Simulation summary

| Crystal | Symmetry | Method | Remark | Energy of mixing ΔE_mix (reference states: FeN2 and FeS2, both in space group Pnnm) [meV/atom] |
|---|---|---|---|---|
| Fe2SN3 | Pm | GGA-PBEsol | doubtful: the cell and its end members may not have kept one structure | 190.9 |